DFT results

DFT-PBEsol predicts that rhombohedral TiRuO$_3$ (R3c) (-3% (0001) biaxial strain, out-of-plane dimension fixed) has an E$_{strain}$ of 30.63 meV/atom and a direction-averaged in-plane stress σ$_{ip}$ (positive for tension) of -17.15 GPa.
PET-OMat-S (machine-learned potential) gives Ga6AlP3As4 (R3m) (-1.5% uniaxial strain along [11-20]) an E$_{strain}$ of 1.731 meV/atom and a uniaxial stress σ (positive in tension) of -1.681 GPa.
EAM (force field) gives FeCo3 (Pmm2) (-0.5% biaxial strain in the (001) plane) an E$_{strain}$ of 0.321 meV/atom and a direction-averaged in-plane stress σ$_{ip}$ (positive for tension) of -1.216 GPa.
MACE-MPA-0 (machine-learned potential) predicts that rhombohedral CoZnO$_3$ (R$\bar{3}$) (uniaxial ε_[0001] = +1%, ε$_⊥$ = 0) has an E$_{strain}$ of 0.654 meV/atom and a uniaxial stress σ (positive in tension) of 2.132 GPa.
DFT-PBEsol predicts that tetragonal YSc$_4$AlN$_6$ (P4mm) (biaxially strained by +2% in the (001) plane) has an E$_{strain}$ of 10.24 meV/atom and a direction-averaged in-plane stress σ$_{ip}$ (positive for tension) of 7.244 GPa.
PET-MAD-S 1.6 (machine-learned potential) predicts that orthorhombic Ta$_3$NbC$_4$ (Pmmm) (under uniaxial strain of +0.75% in the [001] direction) has an E$_{strain}$ of 0.493 meV/atom and a uniaxial stress σ (positive in tension) of 1.970 GPa.
SevenNet-0 (machine-learned potential) predicts that monoclinic Tl$_2$CO$_3$ (C2/m) (biaxially strained by +4.5% in the (010) plane) (remark: doubtful: it relaxed to a cell whose proportions differ from the given one's by over 8%) has an E$_{strain}$ of 5.819 meV/atom and a direction-averaged in-plane stress σ$_{ip}$ (positive for tension) of 0.980 GPa.
MACE-MPA-0+D3(BJ) (machine-learned potential) gives monoclinic Ga$_2$Al$_2$PSb$_3$ (Pm) (+2.25% (001) biaxial strain, out-of-plane dimension fixed) an E$_{strain}$ of 11.69 meV/atom and a direction-averaged in-plane stress σ$_{ip}$ (positive for tension) of 2.971 GPa.